First-principles data

Trichloro(cyclopentadienyl)hafnium adsorbed on a full inhibitor layer of butanethiol (bound by BuSH → C4H9S* + ½ H2; 6.1 per nm²), less one molecule per cell, on bare W(110) (1.48 nm² cell) was studied in optB88-vdW//r2SCAN+rVV10 (remark: not checked against measurements; the reference layer relaxed to a lower form), where its molecular ΔE_ads (negative for binding) equals -0.66 eV.